CH₃CH₂OH adsorbed on the Ir (111) facet by r2SCAN+rVV10//rev-vdW-DF2 (remark: the same calculation in rev-vdW-DF2 missed its lab check) -> adsorption energy, with more negative values meaning stronger binding -1.00 eV, formation energy (gas-phase references: CH₄, H₂O, H₂) 0.84 eV
α-cristobalite SiO2(101) with 4.9 single silanols per nm², reaction O-GaMe2* → O-Ga(CH2)* + CH4 (hydrogen transfer between ligands; following O-H* + GaMe3 → O-GaMe2* + CH4; the grafted Ga is bonded to one O and one OH of the surface), 1.63 nm² cell by r2SCAN+rVV10 (remark: not checked against measurements; a lower path may exist) -> forward activation energy 3.71 eV
a-InGaZnO (In:Ga:Zn = 4:1:1), O atom (bonded to 3 In and 1 Zn; 2.51 Å from the defect) at interstitial H (charge +1; as a hydroxyl; nearest metals In at 2.3 Å, In at 2.6 Å, Zn at 2.6 Å, In at 2.6 Å and In at 2.8 Å) by r²SCAN (remark: such values missed their lab check; a learned potential made the glass) -> ¹⁷O quadrupole coupling C_Q (eQV_zz/h) 2.34 MHz, quadrupole asymmetry parameter η 0.82
an isolated pair of neutral Fe and Ru atoms, lowest electronic state found, head-on collision, by centre-of-mass energy by scalar-relativistic r2SCAN (remark: not checked against measurements) -> apsis of the collision at 1 eV 1.614 Å, apsis of the collision at 3 eV 1.541 Å, apsis of the collision at 10 eV 1.393 Å, apsis of the collision at 30 eV 1.220 Å, apsis of the collision at 100 eV 1.003 Å, apsis of the collision at 300 eV 0.799 Å
Co(CO)₃(NO)(ads) on clean Ru(0001), intact molecule, surface coverage 0.99 nm^-2 by r2SCAN+rVV10 (remark: partly dissociated, with a bond stretched by over 18%) -> net atoms-in-molecules (Bader) charge on the adsorbate -1.60 e, ΔWF on adsorption 0.36 eV
a-Si₂N₂O (NH₂: 1.7 nm⁻², OH: 3.4 nm⁻², NH: 3.4 nm⁻²), reaction O-H* + PH2(tBu) → O-PH(tBu)* + H2 (PH2(tBu) = (tert-butyl)phosphine), A = 1.18 nm² per cell by r2SCAN+rVV10 (remark: not checked against measurements; its edge-sharing tetrahedra may be unusually reactive; one patch of a glass that a learned potential made; the gaseous product is hardly bound there; the slab has a lower form) -> E(adsorbed products) − E(separated reactants) -0.08 eV
gas-phase reaction VO(OiPr)3 + HF → VOF(OiPr)2 + iPrOH by transition-state theory on CCSD(T)//PBE0-D3(BJ) (remark: not checked against measurements; the barrier from the reactants' complex may be much higher) -> log10 of the reaction frequency per molecule (s⁻¹) in 100 Pa of co-reactant at 200 °C 1.0, log10 of the reaction frequency per molecule (s⁻¹) in 100 Pa of co-reactant at 300 °C 1.4, log10 of the reaction frequency per molecule (s⁻¹) in 100 Pa of co-reactant at 400 °C 1.6
OH-terminated amorphous HfO₂ (6.7 OH nm⁻²), reaction O-[C4H12NSi]* + HfI4 → O-HfI3* + [C4H12NSi]I at a full inhibitor layer of bis(dimethylamino)dimethylsilane (bound by SiMe2(NMe2)2 + H* → SiC4H12N* + C2H7N; 1.7 per nm²), less one molecule per cell,, A = 1.19 nm² per cell by ωB97M-V//r2SCAN+rVV10 (remark: not checked against measurements; one patch of a glass that a learned potential made) -> transition-state energy relative to the separated reactants -0.14 eV, E_a from the adsorbed state 1.44 eV, E(adsorbed products) − E(separated reactants) -0.98 eV, energy of the separated products relative to the separated reactants 0.02 eV